Task: estimate the DFT-r2SCAN result for (111) cleavage with Mo replacing Cu atoms at the fracture plane in Cu [Fm-3m, cubic] (4.52 Mo atoms/nm² (1 per 4 primitive surface cells), charge-neutral supercell, cleaved between atomic layers 2.06 Å apart) (remark: this method missed its lab check).
Answer: change in relaxed ideal work of fracture per Mo atom (energy at the new surface minus that in the bulk, negative if embrittling) 0.01 eV and relative change in relaxed cleavage energy compared with the pristine crystal 0.1 %